HSE06 with spin–orbit coupling predicts that the ZnS0.1875Se0.25Te0.5625/Zn0.0625Cd0.9375S0.625Se0.375 heterojunction, (001) orientation, at the in-plane lattice constant of InP has an electron barrier from the first layer into the second of -0.972 eV, a hole barrier from the first layer into the second of 0.838 eV, a calculated first layer's gap of 1.916 eV and a calculated second layer's gap of 1.782 eV.

r²SCAN+rVV10 gives a rhombohedral gallium oxide (01-12)/monoclinic indium tantalate (010) stack a work of separation of 2.03 J/m², a shortest distance across of 1.99 Å and an interface dipole of 0.84 eV.

r²SCAN+rVV10 with HSE06 band edges gives the TiO2-ended strontium titanate (001) (cubic perovskite structure)/palladium(001) interface an electron barrier of 0.81 eV.

r2SCAN meta-GGA gives crystalline Zr3WN4 on amorphous ZrO2 with 7 O/nm² between them (remark: a learned potential made the glass; this method failed its lab check) an effective work function of 4.159 eV.

r²SCAN+rVV10 with HSE06 band edges gives hexagonal aluminum nitride (0001)A on a hexagonal tungsten disulfide (0001) substrate a valence offset (film less substrate) of -0.61 eV and a conduction offset (film less substrate) of 3.53 eV.

r²SCAN+rVV10 predicts that a cubic cesium fluoride (100)/chalcopyrite magnesium germanium phosphide (001) stack has a work of separation of 0.75 J/m², a shortest distance across of 1.91 Å and an interface dipole of -3.11 eV.

r²SCAN+rVV10 gives Pb(001) on Ta2C(01−12) (anti-CdI2 structure) a work of separation of 2.20 J/m², a work of adhesion (at most twice the metal's surface energy) of 0.93 J/m², a contact angle of 0 degrees and a spacing of 1.92 Å.

r2SCAN meta-GGA predicts that a-HfO2 covered by crystalline Ti3Pt, with 2 O/nm² at the interface (remark: a learned potential made the glass; this method failed its lab check) has an effective work function of 3.604 eV.

r²SCAN+rVV10 gives Ga(010) on MoC(10−11) (tungsten carbide structure) a work of separation of 2.86 J/m², a work of adhesion (at most twice the metal's surface energy) of 2.64 J/m², a contact angle of 0 degrees and a spacing of 1.75 Å.

r²SCAN+rVV10 with HSE06 band edges gives face-centered cubic platinum(100) deposited on tetragonal barium titanate (100) (remark: this method failed a lab check: a barrier's change between two metals on one substrate) an electron barrier of 0.43 eV and a hole barrier of 2.85 eV.

r²SCAN+rVV10 gives a hexagonal silicon nitride (0001)/orthorhombic silver copper sulfide (001) stack a work of separation of 2.34 J/m², a shortest distance across of 1.93 Å and an interface dipole of 1.22 eV.

r²SCAN+rVV10 predicts that a cubic HfPdSn(110)/tetragonal CdZnTe2(100) [zincblende (110)] stack has a work of separation of 1.90 J/m², a shortest distance across of 2.62 Å and an interface dipole of 0.27 eV.

r²SCAN with HSE06 band edges predicts that a calcium digermanide/AlGaN2(0001) Schottky contact (remark: this method failed its lab check) has an electron barrier of 1.67 eV and a hole barrier of 2.51 eV.

r2SCAN meta-GGA gives a-SiO2 covered by Y3Os (remark: a learned potential made the glass) an effective work function of 3.156 eV and a work function of the parted electrode of 2.805 eV.

r²SCAN+rVV10 with HSE06 band edges gives orthorhombic indium monosulfide (100) on a titanium dioxide (101) (I4_1/amd) substrate a valence offset (film less substrate) of 0.10 eV and a conduction offset (film less substrate) of -1.61 eV.

r²SCAN+rVV10 gives a tetragonal magnesium fluoride (100)/rutile-type iridium oxide (100) stack (remark: this method missed its lab check) a static permittivity of the film's bulk crystal along the normal of 5.29 and an electronic permittivity of the film's bulk crystal along the normal of 1.96.

HSE06 with spin–orbit coupling predicts that the In0.125Al0.875Sb/indium arsenide heterojunction, (001) orientation, at the in-plane lattice constant of InAs has an electron barrier from the first layer into the second of -1.355 eV, a hole barrier from the first layer into the second of 0.340 eV, a calculated first layer's gap of 1.315 eV and a calculated second layer's gap of 0.300 eV.

r²SCAN with HSE06 band edges gives a Ti3Rh5/cadmium telluride (110) Schottky contact (remark: this method failed its lab check) an electron barrier of 0.08 eV and a hole barrier of 1.17 eV.

r²SCAN+rVV10 predicts that the molybdenum dioxide (010) (tugarinovite structure)/cobalt(0001) interface has a spacing of 1.47 Å.

r²SCAN+rVV10 gives a trigonal dititanium oxide (0001)/cubic zirconia(110) stack (remark: this method failed a lab check: work of separation) a work of separation of 2.75 J/m².

r2SCAN meta-GGA predicts that VPt3 on Ga2AsP(110) has an interface energy of 0.36 J/m².

r²SCAN+rVV10 predicts that a CaCu5-type YCo5(10-10)/orthorhombic dicalcium silicide (001) stack (remark: this method failed a lab check: work of separation) has a work of separation of 2.46 J/m².

r²SCAN with HSE06 band edges predicts that a calcium/aluminum antimonide (001) Schottky contact (remark: this method failed a lab check: a barrier's change between two contacts on one III–V crystal; this method failed a lab check: a barrier's change between two nitrides or other such compounds on Si or Ge) has an electron barrier of 0.48 eV and a hole barrier of 1.10 eV.

r²SCAN+rVV10 predicts that a silica(100) (P4_12_12)/cubic FeCo(110) stack (remark: this method missed its lab check) has a static permittivity of the film's bulk crystal along the normal of 4.10 and an electronic permittivity of the film's bulk crystal along the normal of 2.25.

a dielectric-dependent hybrid with spin–orbit coupling gives the Y0.5Bi0.5ScO3/CaHf0.25Ti0.75O3 heterojunction, (001) orientation, at the in-plane lattice constant of NaTaO3 a hole barrier from the first layer into the second of 1.164 eV, a calculated first layer's gap of 4.143 eV and a calculated second layer's gap of 4.071 eV.

HSE06 with spin–orbit coupling gives the In0.625Al0.375As0.0625P0.9375/Zn0.875Mg0.125S0.0625Se0.9375 heterojunction, (110) orientation, at the in-plane lattice constant of In0.1875Al0.8125As (remark: this method failed a lab check: barrier for electrons) an electron barrier from the first layer into the second of -0.308 eV.

r²SCAN+rVV10 with HSE06 band edges predicts that cubic scandium trialuminide (110) deposited on tetragonal Th2N2Te(103) (remark: this method failed a lab check: a barrier's change between two metals on one substrate) has an electron barrier of 0.54 eV and a hole barrier of 1.50 eV.

r²SCAN with HSE06 band edges gives Ru2Si on Ga2AsP(001) (remark: this method failed a lab check: a barrier's change between two contacts on one III–V crystal; this method failed a lab check: a barrier's change between two nitrides or other such compounds on Si or Ge) an electron barrier of 1.16 eV and a hole barrier of 0.65 eV.

r²SCAN+rVV10 with HSE06 band edges predicts that Pm-3m Ca3PN(110) on R-3m Ba3V2O8(01-12) has a valence offset (film less substrate) of 4.63 eV and a conduction offset (film less substrate) of 0.91 eV.

r²SCAN+rVV10 predicts that TiAl(101) on MgF2(101) (rutile structure) has a spacing of 2.24 Å.

HSE06 with spin–orbit coupling gives the AlAs0.375Sb0.625/gallium antimonide heterojunction, (001) orientation, at the in-plane lattice constant of InAs an electron barrier from the first layer into the second of -0.156 eV, a hole barrier from the first layer into the second of -0.591 eV, a calculated first layer's gap of 1.357 eV and a calculated second layer's gap of 0.610 eV.

r²SCAN+rVV10 gives a tetragonal silver gallium selenide (110)/tetragonal scandium vanadate (101) stack a work of separation of 0.50 J/m², a shortest distance across of 1.97 Å and an interface dipole of 0.75 eV.